Within PBEsol on HSE06 geometries, the C–B complex (C(Si)–B(Si)) in low quartz (SiO2) (charge 0, spin 1/2, about C1 symmetry, nucleus: Si with 4 O at 1.61 to 1.62 Å, 4.08 Å from the atom with the most spin) (remark: the isotropic part lacks core polarization) is found to have an isotropic HFCC of ²⁹Si of -3.43 MHz and an anisotropic ²⁹Si hyperfine constant b (A∥ = a + 2b) of -0.81 MHz. The Si–B complex (Si(i)–B(Si)) in diamond cubic Si (charge 0, spin 1/2, about Cs symmetry, nucleus: Si with 4 Si at 2.32 to 2.38 Å, 4.58 Å from the atom with the most spin) was studied in DD-PBE0 on HSE06 geometries (remark: this charge is never the stable one; rough, as it's sensitive to the k-mesh; the isotropic part lacks core polarization), where its isotropic HFCC of ²⁹Si equals -2.67 MHz and its anisotropic ²⁹Si hyperfine constant b (A∥ = a + 2b) equals -3.02 MHz.